Computed values

CaAuBi [P6_3mc, hexagonal] was studied in ab initio molecular dynamics (r²SCAN, at a learned potential's melting point) (remark: with its light atoms made heavier), where its mean diffusion coefficient of the melt's atoms at the calculated melting point, by ab initio dynamics equals 1.0 10⁻⁵ cm²/s.

Within the RPA on a second structure type (on r²SCAN's orbitals), cubic SrF2 [Fm-3m] is found to have a relative energy of the rutile form by the RPA of 132 meV per atom and an absolute RPA energy difference from the rutile form of 132 meV per atom.